Computed values

SrIn$_2$N$_2$ in P6$_3$/mmc, hexagonal, neutral vacant In site, 40-atom supercell by DD-RSH-CAM (remark: doubtful: the moment doesn't fit the electron count, so bands are partly filled on this k-mesh) => calculated widest band gap in the vicinity of the Fermi level 0.261 eV, calculated gap between the highest occupied and lowest unoccupied levels 0.000 eV, net spin magnetisation per cell 1.5 μ_B, maximum local spin moment 0.475 μ_B